Computed values

When the gas-phase reaction [PbEt2]2 → 2 PbEt2 is calculated with CCSD(T)//PBE0-D3(BJ) (remark: not checked against measurements), the dissociation enthalpy at 298 K is 43.1 kJ/mol. When wurtzite GaN alloyed with Zn and Sn at 8.33% and 8.33% of the cation sites, respectively (zero stress, single Ga40Zn4Sn4N48 SQS, monodomain state) is calculated with r2SCAN+rVV10 (remark: not checked against measurements), the elastic constant C11 is 340 GPa, the elastic constant C12 is 133 GPa, the elastic constant C13 is 99 GPa, the elastic constant C33 is 366 GPa and the elastic constant C44 is 88 GPa. When Ti in an interstitial position in zinc blende silicon carbide (+4 charge state, 1 × 10²⁰ defects per cm³, excluding phonon scattering by free carriers) is calculated with r2SCAN + T-matrix and Boltzmann transport (remark: this method missed its lab check on dopants that give free carriers; the defect's scattering is probably a little low; may not be converged in the phonon mesh), the lattice thermal conductivity at 300 K (free paths limited by boundaries to 20 nm) is 24.8 W/(m K), the lattice thermal conductivity at 300 K (free paths limited by boundaries to 100 nm) is 50.1 W/(m K) and the lattice thermal conductivity at 300 K (free paths limited by boundaries to 1000 nm) is 94.5 W/(m K). We ran r²SCAN on an O atom (bonded to 3 In; 3.21 Å from the defect) at an O vacancy (charge 0; the missing O was bonded to 2 In, 1 Ga and 1 Zn; nearest metals In at 1.9 Å, Zn at 2.0 Å, Ga at 2.0 Å, In at 2.1 Å and Zn at 3.3 Å) in am-InGaZnO4 (remark: not checked against measurements; a learned potential made the glass; with the core hole its sign may differ) and found that its initial-state O 1s binding-energy shift (relative to its element's mean in the defect-free film) is 0.13 eV and its initial-state O 1s binding-energy shift (relative to the same atom without the defect) is -0.01 eV. We ran r2SCAN+rVV10//rev-vdW-DF2 on breakdown of CH3C already adsorbed on Ni/Si-terminated NiSi(111) into CH3* and adsorbed C (remark: not checked against measurements; the surface itself rearranges) and found that its reaction energy (each species adsorbed separately) is -0.30 eV. We ran PBEsol on HSE06 geometries on a substitutional C impurity at the O site in monoclinic zirconia (charge +1, spin 1/2, on the O site with 3 Zr at a mean 2.09 Å, about C1 symmetry, nucleus: O with 4 Zr at 2.12 to 2.30 Å, 2.6 Å from the atom with the most spin) (remark: this charge is never the stable one) and found that its isotropic ¹⁷O hyperfine coupling a is -6.83 MHz, its axial ¹⁷O hyperfine coupling b (A∥ = a + 2b) is -3.21 MHz and its net spin on the atom (in its Voronoi cell) is 0.025 electrons. We ran detailed balance with unit sticking on rev-vdW-DF2 on Si(CH3)3(OH) on Ru(0001) (remark: this method missed its lab check on binding energies) and found that its log10 of the desorption rate constant in s⁻¹ (200 °C) is 7.5, its log10 of the desorption rate constant in s⁻¹ (300 °C) is 9.0 and its log10 of the desorption rate constant in s⁻¹ (400 °C) is 10.1. We ran scalar-relativistic r2SCAN on an isolated pair of neutral B and W atoms (lowest electronic state found, the interaction energy over the bare nuclei's repulsion) (remark: not checked against measurements; lacks spin-orbit coupling, which matters here) and found that its screening function (1.3 Å apart) is 0.00164, its screening function (1.4 Å apart) is 0.000675, its screening function (1.5 Å apart) is -2.63e-07, its screening function (1.6 Å apart) is -0.000464 and its screening function (1.8 Å apart) is -0.000938. We ran r2SCAN on HSE06 geometries on a substitutional Ni impurity at the Hf site in baddeleyite-type hafnium oxide (charge 0, spin 1, about C1 symmetry, nucleus: O with 3 Hf at 2.03 to 2.16 Å, 4.5 Å from the atom with the most spin) (remark: the ground state is unsure; in a test radical the isotropic part was over 25% off the all-electron value) and found that its isotropic ¹⁷O hyperfine coupling a is -3.97 MHz and its axial ¹⁷O hyperfine coupling b (A∥ = a + 2b) is -3.81 MHz. We ran r²SCAN on a substitutional Zn impurity at the Ta site in B-tantalum pentoxide (space group No. 15) and found that its Bader charge of the Zn atom (defect charge +2) is 1.40 e, its Bader charge of the Zn atom (defect charge +1) is 1.41 e and its Bader charge of the Zn atom (defect charge -3) is 1.44 e. When polar orthorhombic (Pca21) HfO2 with Lu on 3.12% of the cation sites and Nb on 3.12% of the cation sites (stress-free, one quasi-random Hf30LuNbO64 cell, single domain, axis 1 the long one and 3 along the polarization as counted from fluorite) is calculated with r2SCAN+rVV10 (remark: not checked against measurements), the elastic constant C44 is 97 GPa, the elastic constant C55 is 98 GPa and the elastic constant C66 is 140 GPa. When an extra Cs atom in amorphous Al2O3 (charge +1, mean over cells' lowest sites) is calculated with r²SCAN (remark: this method missed its lab check; a learned potential made the glass), the distance from Cs to its nearest atom is 2.69 Å. When the gas-phase reaction Si(NHiPr)(NMe2)3 → SiH(NMe2)3 + HN=CMe2 is calculated with transition-state theory on PBE0-D3(BJ) (remark: not checked against measurements), the log10 of the high-pressure rate constant in s⁻¹ (200 °C) is -20.3, the log10 of the high-pressure rate constant in s⁻¹ (300 °C) is -14.5 and the log10 of the high-pressure rate constant in s⁻¹ (400 °C) is -10.4. We ran r2SCAN on r2SCAN+rVV10 geometries on a surface O atom (bonded to H and Si, and to Ta of the adsorbate; level with the adsorbate-free surface's top heavy atom) beside the adsorbed product of the step O-TaCl4* + AlMe3 → O-TaMeCl3* + AlMe2Cl (earlier: TaCl5 binds at O-H and loses Cl as HCl) on (101)-oriented α-cristobalite SiO2 with a single-silanol surface concentration of 4.9 × 10¹⁴ cm⁻² (coverage 0.61 × 10¹⁴ cm⁻²) (remark: the product may have lower forms) and found that its Bader charge of O (ground state) is -1.45 e and its Bader charge of O (with the core hole, counting its charge) is -0.87 e. We ran DD-r2SCAN on a Si-on-N antisite defect next to a N-site vacancy in beta-silicon nitride (at N sites with 3 Si neighbors (average 1.74 Å) and 3 Si neighbors (average 1.74 Å), spin moment 1 μB in the -1 charge state and 0 μB in the -2 charge state) (remark: one charge is never the lowest (negative U); such values missed their lab check) and found that its relaxation energy (charge -1, from the geometry of charge -2) is 0.83 eV, its Huang Rhys factor (charge -1, from the geometry of charge -2) is 17, its effective phonon energy (charge -1, along the -1/-2 configuration coordinate) is 40 meV, its relaxation energy (charge -2, from the geometry of charge -1) is 0.76 eV, its Huang Rhys factor (charge -2, from the geometry of charge -1) is 16 and its effective phonon energy (charge -2, along the -1/-2 configuration coordinate) is 39 meV. We ran ωB97M-V//ωB97X-D3(BJ) on the reaction HfH3(g) + e⁻ → HfH2⁺(g) + H⁻(g) + e⁻ (remark: not checked against measurements) and found that its thermochemical threshold energy at 0 K is 9.45 eV. When the polar Pca2₁ phase of HfO2 with 3.12 cat.% In and 3.12 cat.% Nb (fully relaxed, one Hf30InNbO64 SQS, uniform switching through the tetragonal P4_2/nmc structure) is calculated with GGA-PBEsol (remark: not checked against measurements), the switching barrier is 73.6 meV per formula unit, the energy of the reversed state relative to the start, with the dopants left in place is -0.7 meV per formula unit and the spontaneous polarization (half the charge switched along c) is 54.3 μC/cm². We ran HSE on an O vacancy near the interface of SiO2 deposited on the polar faces of GaN (GaN(000-1)/a-SiO2, N face, interface 2, 4.8 Å into a-SiO2, site coordinated by 2 Si) (remark: one site in one model) and found that its net spin moment (charge state 0) is 0.00 μB and its shortest distance across the vacancy, Si-Si (charge state 0) is 2.39 Å. When an N atom (bonded to 2 H and C, and to Ga of the surface; donating an H bond to N) of intact adsorbed aniline on bare GaN(10-10) (coverage 1.01 per nm²) is calculated with PBEsol ΔSCF on r2SCAN+rVV10 geometries (remark: its lab check passed, but had no case like this), the core-level N 1s binding energy (from the vacuum level of the adsorbate-free surface, calibrated to one measured line) is 405.73 eV and the core-level N 1s binding-energy shift (relative to the substrate's own line) is 3.65 eV. When the reaction SiI* + H* → HI* + Si* on Cu(111) is calculated with optB88-vdW//rev-vdW-DF2 (remark: not checked against measurements), the reaction energy (each species adsorbed separately) is 1.27 eV. We ran RPBE + a Boltzmann size-effect model on TiPt8 (space group No. 139) (single-crystalline, specularity parameter p = 0, average over crystal orientations) (remark: not checked against measurements; its bulk resistivity comes from a calculation that missed its lab check) and found that its thin-film resistivity at 295 K (5 nm thick) is 21.6 μΩ cm, its thin-film resistivity at 295 K (10 nm thick) is 17.4 μΩ cm, its thin-film resistivity at 295 K (20 nm thick) is 15.2 μΩ cm and its thin-film resistivity at 295 K (50 nm thick) is 13.9 μΩ cm. When a Zn atom (neighbours O at 1.99, 2.05, 2.06 and 2.08 Å; H at 1.60 Å; nearest metal Ga at 2.79 Å; 1.6 Å from the defect) at interstitial H (charge 0; as H on metal; nearest metals Zn at 1.6 Å, Ga at 2.6 Å, Zn at 3.2 Å, Ga at 3.4 Å and In at 3.4 Å) in a-In–Ga–Zn–O with cation ratio In:Ga:Zn = 1:2:1 is calculated with LAK on r2SCAN geometries (remark: a learned potential made the glass; the structure isn't a minimum in HSE06; the isotropic part lacks core polarization; this form is never the stable one in HSE06), the isotropic ⁶⁷Zn hyperfine coupling is -47.3 MHz, the principal ⁶⁷Zn hyperfine value (smallest in size) is -24.5 MHz, the principal ⁶⁷Zn hyperfine value (middle in size) is -41.6 MHz and the principal ⁶⁷Zn hyperfine value (largest in size) is -75.6 MHz. When SiH3SiHSiH3* on Si-terminated TaSi2(10-12) is calculated with RPBE//rev-vdW-DF2 (remark: the same calculation in rev-vdW-DF2 missed its lab check; an adsorbate has partly split; some starts fell apart, so it may be short-lived), the formation energy (against SiH4(g) and H2(g)) is -0.20 eV. When missing O atom with 2 H atoms added, near the boundary of amorphous HfO2 on amorphous In3GaZn2O8 (d_int = 2.9 Å (in a-In3GaZn2O8, from interface #1)) is calculated with r²SCAN (remark: one site in one model; includes a wider rearrangement of the stack; a lower structure may be missing; the passivant doesn't stay bonded at the defect; not checked against measurements), the binding energy (positive if bound) relative to 2 free H atoms (Fermi level at the VBM of amorphous In3GaZn2O8) is 7.40 eV and the binding energy (positive if bound) relative to 2 free H atoms (Fermi level at mid-gap of amorphous In3GaZn2O8) is 6.22 eV. When Au on In's site in zinc-blende InP (space group F-43m) (neutral, 2 unpaired electrons, 1e20 defects/cm³) is calculated with PBEsol (partly with r2SCAN force constants) + T-matrix and Boltzmann transport (remark: the same calculation in r2SCAN missed its lab check; leaves out scattering by the defect's spin or reorientation; from a small supercell, whose images affect the defect strongly; sensitive to a small gap between the defect's levels), the mean phonon-defect scattering rate from the force-constant change alone (0.5 THz) is 1.3 ns⁻¹, the mean phonon-defect scattering rate from the force-constant change alone (1 THz) is 93 ns⁻¹, the mean phonon-defect scattering rate from the force-constant change alone (1.5 THz) is 58 ns⁻¹, the mean phonon-defect scattering rate from the force-constant change alone (2 THz) is 65 ns⁻¹ and the mean phonon-defect scattering rate from the force-constant change alone (3 THz) is 6.0 ns⁻¹. When wurtzite AlN alloyed with Zn and Ta at 33.3% and 16.7% of the cation sites, respectively (zero stress, single Al24Zn16Ta8N48 SQS, monodomain state) is calculated with r2SCAN+rVV10 (remark: not checked against measurements; linear only in small strains), the elastic constant C11 is 289 GPa, the elastic constant C12 is 130 GPa, the elastic constant C13 is 110 GPa, the elastic constant C33 is 227 GPa and the elastic constant C44 is 81 GPa. We ran rev-vdW-DF2 on an isolated Zn adatom on the clean, Ti-terminated TiN(111) surface (remark: the program warned about an electronic state) and found that its distance to the nearest Ti atom (at the easiest hop's saddle) is 2.58 Å, its height above the clean surface's outermost atom (at the easiest hop's saddle) is 2.06 Å, its Bader charge (at the easiest hop's saddle) is -0.38 e and its magnitude of its Hirshfeld spin moment (at the easiest hop's saddle) is 0.01 μB. We ran PBE0-D3(BJ) on gaseous GeMe3(NH2) and found that its dipole moment is 1.03 D, its HOMO energy is -6.87 eV, its theoretical HOMO-LUMO gap is 6.52 eV, its zero-point energy is 355.6 kJ/mol, its standard entropy at 298 K is 394 J/(mol K) and its harmonic wavenumber of the strongest infrared band is 839 cm-1. We ran rev-vdW-DF2 with spin-orbit coupling on 4L MoS2 (AbA/BcB/CbC/BaB) (sites labeled bottom to top, uppercase for anions and lowercase for cations) (remark: not checked against measurements) and found that its mean electrostatic potential at layer 2's atoms minus layer 1's (from the bottom) is -53.0 mV, its mean electrostatic potential at layer 3's atoms minus layer 2's (from the bottom) is -1.4 mV and its mean electrostatic potential at layer 4's atoms minus layer 3's (from the bottom) is -69.8 mV. When the reaction Si-N + H2O → Si-OH + H-N of one molecule with one Si-N bond in Si4O5N2 in non-crystalline form (N bound to 3 Si is displaced from Si with 3 O and 1 N ligands, at a single representative 1.76 Å bond forming Si–N–Si angles of 111° and 119°) is calculated with r2SCAN+rVV10 (remark: this method missed its lab check on reaction energies; a learned potential made the glass), the free energy of reaction (each gas at 1 bar, 25 °C) is 0.97 eV, the free energy of reaction (each gas at 1 bar, 400 °C) is 1.62 eV and the free energy of reaction (each gas at 1 bar, 900 °C) is 2.44 eV. When SiICH3/t-MoSi2(112) (Si-terminated) is calculated with RPBE//rev-vdW-DF2 (remark: the same calculation in rev-vdW-DF2 missed its lab check), the formation energy (against CH4(g), SiH4(g), HI(g) and H2(g)) is -0.52 eV. When the aqueous cleavage of the Si-H bond of Si(OSiH3)3-H (a cluster model of silicon's native oxide) by HO2⁻ (keeping its O-O bond) (3 further explicit waters, etchant at 1 mol/L, associative path) is calculated with PBE0-D3(BJ)/SMD//B3LYP-D4 (remark: this method missed its lab check), the Gibbs energy barrier at 25 °C (largest rise from the reactants or any minimum reached first) is 45.2 kJ/mol and the log10 of the Eyring rate per bond in s⁻¹ (25 °C, 1 mol/L of etchant) is 4.9.